Compound & System & Theory & Remark & ¹⁷⁷Hf A-tensor eigenvalue of smallest magnitude [MHz] & Intermediate-magnitude principal value of the ¹⁷⁷Hf hyperfine tensor [MHz] & ¹⁷⁷Hf A-tensor eigenvalue of largest magnitude [MHz] \\
\hline
monoclinic hafnia & pair made of a W atom occupying a Hf lattice site and a vacancy on the O sublattice, charge 0, spin 1, on the O site with 4 Hf at a mean 2.20 Å, about C1 symmetry, nucleus: Hf with 7 O at 2.04 to 2.27 Å, 3.33 Å from the atom with the most spin & HSE06 & hardly checked against measurements for such a metal; the isotropic part lacks core polarization & 5.58 & 5.99 & 6.59 \\